crystal & symmetry & system & method & shortest Li–F bond length, q = +1 [angstrom] & off-center distance of the Li dopant, charge state +1 [angstrom] & shortest Li–F bond length, q = 0 [angstrom] & off-center distance of the Li dopant, charge state 0 [angstrom] & shortest Li–F bond length, q = -1 [angstrom] & off-center distance of the Li dopant, charge state -1 [angstrom] \\
\hline
CaF2 & Fm-3m & Li on Ca's site & hybrid DFT (HSE06) & 1.82 & 0.80 & 1.99 & 0.50 & 2.04 & 0.59 \\